Computed values

TlAgMnCl4 (P21/m) was studied in HSE06, where its sizes of the largest moments within atomic spheres (Mn) equals 4.31 μB. tetragonal Cu1 La5 Mg4 (P4/mmm, No. 123) was studied in r2SCAN, where its resistivity times mean free path along worst axis equals 24.9 ×10⁻¹⁶ Ω m² and its spin polarisation of current equals -6 %.